Calculations on the reaction AlH(CH3)2* → AlH(CH3)* + CH3* on Al-terminated γ-TiAl(110) precovered with 10.2 CH3 per nm² (1.37 nm² cell) with rev-vdW-DF2 (remark: this method missed its lab check on clean surfaces' barriers; the layer has a lower arrangement that the search missed; the surface itself rearranges; the layer rearranges into a higher form than its reference, and a lower one may exist; may include a further rebuilding of the surface) yield an ETS relative to the gas-phase reactant of 2.45 eV.
Calculations on the reaction Ti(CH3CH(CH3)O)4* → Ti(CH3CH(CH3)O)3(CH3C(CH3)O)* + H* on Si-terminated C54-TiSi2(111) precovered with 17.6 Ti per nm² (slab area 1.82 × 10⁻¹⁴ cm² per cell) with r2SCAN+rVV10//rev-vdW-DF2 (remark: the same calculation in rev-vdW-DF2 missed its lab check on clean surfaces' barriers; the surface itself rearranges; may include the slab's own magnetism; only an estimate, as no saddle converged) yield an ETS relative to the gas-phase reactant of -5.14 eV and a transition-state destabilisation relative to the clean surface, both energies referenced to the gas (positive = less stable) of -4.26 eV.
With RPBE//rev-vdW-DF2, we obtain for the surface reaction AlI3(ads) → AlI2(ads) + I(ads) on Al/Ir-terminated IrAl(110) initially covered with 9.8 F adatoms per nm² (slab area 1.02 × 10⁻¹⁴ cm² per cell) (remark: the layer has a lower arrangement that the search missed; the barrier may be too high, as the path starts above the reactants' lowest state; the saddle has no imaginary mode on a rigid slab; the surface itself rearranges; the layer rearranges into a higher form than its reference, and a lower one may exist; the search may have missed a lower arrangement of the layer; may include a further rebuilding of the surface) an ETS relative to the gas-phase reactant of -1.32 eV.
With RPBE//rev-vdW-DF2, we obtain for the reaction NiCp(NO)* → Ni(Cp)* + NO* on Ni/Si-terminated NiSi(111) precovered with 5.2 Cl per nm² (1.16 nm² cell) (remark: the layer rearranges into a higher form than its reference, and a lower one may exist; the search may have missed a lower arrangement of the layer) an ETS relative to the gas-phase reactant of 0.99 eV and a transition-state destabilisation relative to the clean surface, both energies referenced to the gas (positive = less stable) of 2.00 eV.
Calculations on Ir(CH2CHCH2)(CO)3* → Ir(CH2CHCH2)(CO)2* + CO* on CH2CHCH2-precovered Ir(211) (2.2 CH2CHCH2/nm²) (slab area 1.82 × 10⁻¹⁴ cm² per cell) with rev-vdW-DF2 (remark: this method missed its lab check on clean surfaces' barriers) yield an ETS relative to the gas-phase reactant of -3.17 eV.
With r2SCAN+rVV10//rev-vdW-DF2, we obtain for dissociation of adsorbed Si2H6 into SiH3SiH2* and H* on Si-terminated TaSi2(10-12) bearing 7.9 CH3 per nm² (slab area 1.53 × 10⁻¹⁴ cm² per cell) (remark: the same calculation in rev-vdW-DF2 missed its lab check on clean surfaces' barriers; the layer has a lower arrangement that the search missed; the layer rearranges into a higher form than its reference, and a lower one may exist; the barrier may be too low, as DFT didn't follow the whole path; any barrier to entering the layer is left out) an ETS relative to the gas-phase reactant of -0.18 eV.
Calculations on decomposition of SiH3N(CH3)2* to N(CH3)2* + SiH3* on t-MoSi2(112) with Si termination and a precoverage of 1.8 C6H6/nm² (slab area 1.65 × 10⁻¹⁴ cm² per cell) with r2SCAN+rVV10//rev-vdW-DF2 (remark: the same calculation in rev-vdW-DF2 missed its lab check on clean surfaces' barriers; the barrier may be too high, as the path starts above the reactants' lowest state; the surface itself rearranges; any barrier to entering the layer is left out) yield an ETS relative to the gas-phase reactant of 0.28 eV.
With rev-vdW-DF2, we obtain for the reaction chd* → cyclo[CH2CHCHCHCHCH]* + H* on Ru(0001) precovered with 1.3 dmbd per nm² (1.59 nm² cell, chd: 1,3-cyclohexadiene, dmbd: 2,3-dimethylbutadiene) (remark: this method missed its lab check on clean surfaces' barriers; any barrier to entering the layer is left out) an ETS relative to the gas-phase reactant of -2.13 eV.
Calculations on the reaction AlH3(N(CH3)3)* → AlH2(N(CH3)3)* + H* on Al-terminated θ-CuAl2(001) precovered with 2.2 Me-amd per nm² (1.83 nm² cell, Me-amd: N,N'-dimethylacetamidinate) with RPBE//rev-vdW-DF2 (remark: the layer has a lower arrangement that the search missed; the layer rearranges into a higher form than its reference, and a lower one may exist) yield an ETS relative to the gas-phase reactant of 1.16 eV.
Calculations on CH3OH* → CH3O* + H* on Mo(321) already carrying 10.8 × 10¹⁴ F adatoms/cm² (slab area 1.11 × 10⁻¹⁴ cm² per cell) with rev-vdW-DF2 (remark: this method missed its lab check on clean surfaces' barriers; any barrier to entering the layer is left out) yield an ETS relative to the gas-phase reactant of -0.07 eV.
With optB88-vdW//rev-vdW-DF2, we obtain for the reaction Rh(Me-amd)(CO)2* → Rh(Me-amd)(CO)* + CO* on Rh(111) precovered with 11.4 Al per nm² (1.57 nm² cell, Me-amd: N,N'-dimethylacetamidinate) (remark: the same calculation in rev-vdW-DF2 missed its lab check on clean surfaces' barriers; the layer has a lower arrangement that the search missed; the barrier may be far too high, as the path may not begin at the reactant's lowest pose; the surface itself rearranges; the search may have missed a lower arrangement of the layer; only an estimate, as no saddle converged) an ETS relative to the gas-phase reactant of -3.22 eV.
With optB88-vdW//rev-vdW-DF2, we obtain for SiCl4* → SiCl3* + Cl* on N-precovered, Si-terminated Mo3Si(110) (11.8 N/nm²) (slab area 1.35 × 10⁻¹⁴ cm² per cell) (remark: the same calculation in rev-vdW-DF2 missed its lab check on clean surfaces' barriers; the layer has a lower arrangement that the search missed; the surface itself rearranges; counts from the reactant's rearranged layer; may include a further rebuilding of the surface) an ETS relative to the gas-phase reactant of -0.21 eV.
With rev-vdW-DF2, we obtain for the formation of AlCl2* and Cl* from AlCl3* on the Al/Ni-terminated NiAl(110) slab at an initial coverage of 22.4 Ni* per nm² (slab area 0.94 × 10⁻¹⁴ cm² per cell) (remark: this method missed its lab check on clean surfaces' barriers) an ETS relative to the gas-phase reactant of -2.47 eV and a transition-state destabilisation relative to the clean surface, both energies referenced to the gas (positive = less stable) of -1.13 eV.
With rev-vdW-DF2, we obtain for the reaction SiH3CH3* → CH3* + SiH3* on Si-terminated CoSi2(111) precovered with 6.3 CH2CHCH2 per nm² (1.12 nm² cell) (remark: this method missed its lab check on clean surfaces' barriers; the barrier may be too high, as the path starts above the reactants' lowest state; a structure isn't fully relaxed; the surface itself rearranges; the layer rearranges into a higher form than its reference, and a lower one may exist; the search may have missed a lower arrangement of the layer; the barrier may be too low, as DFT didn't follow the whole path) an ETS relative to the gas-phase reactant of 2.97 eV.
With r2SCAN+rVV10//rev-vdW-DF2, we obtain for the reaction HCl* → Cl* + H* on Si-terminated IrSi(011) (axes b < a < c) precovered with 5.1 OH per nm² (slab area 1.57 × 10⁻¹⁴ cm² per cell) (remark: the same calculation in rev-vdW-DF2 missed its lab check on clean surfaces' barriers; any barrier to entering the layer is left out) an ETS relative to the gas-phase reactant of -0.36 eV.
With RPBE//rev-vdW-DF2, we obtain for the splitting of surface-bound HI into surface-bound H and I on (112)-oriented, Si-terminated tetragonal WSi2 predosed with chlorine to a surface density of 4.8 atoms/nm² (slab area 1.24 × 10⁻¹⁴ cm² per cell) (remark: any barrier to entering the layer is left out) an ETS relative to the gas-phase reactant of 1.01 eV.
Calculations on AlI3* → AlI2* + I* on Cl-precovered, Al-terminated Al3Ta(110) (8.6 Cl/nm²) (slab area 1.4 × 10⁻¹⁴ cm² per cell) with optB88-vdW//rev-vdW-DF2 (remark: the same calculation in rev-vdW-DF2 missed its lab check on clean surfaces' barriers; the layer has a lower arrangement that the search missed; the surface itself rearranges; counts from the reactant's rearranged layer; may include a further rebuilding of the surface) yield an ETS relative to the gas-phase reactant of 0.24 eV.
Calculations on the reaction Co(acac)3* → Co(CH3C(O)CHC(CH2)O)(acac)2* + H* on Co/Si-terminated CoSi(100) precovered with 1.3 acac per nm² (1.56 nm² cell, acac: acetylacetonate) with r2SCAN+rVV10//rev-vdW-DF2 (remark: the same calculation in rev-vdW-DF2 missed its lab check on clean surfaces' barriers; any barrier to entering the layer is left out; the slab's lower magnetic state isn't used) yield an ETS relative to the gas-phase reactant of -0.50 eV.
With rev-vdW-DF2, we obtain for the reaction NiCl2* → NiCl* + Cl* on Si-terminated NiSi2(111) precovered with 7.8 H per nm² (1.15 nm² cell) (remark: this method missed its lab check on clean surfaces' barriers; the layer rearranges into a higher form than its reference, and a lower one may exist) an ETS relative to the gas-phase reactant of -2.07 eV and a transition-state destabilisation relative to the clean surface, both energies referenced to the gas (positive = less stable) of 1.05 eV.